Simulation summary

orthorhombic Li₄ZnP₂ (space group I2₁2₁2₁, No. 24) was studied in r2SCAN+rVV10, where its V/N equals 14.2 Å^3/atom.

Na2Cd3SnO6 (space group P3112) was studied in DFT-HSE06, where its V/N equals 12.7 Å^3/atom.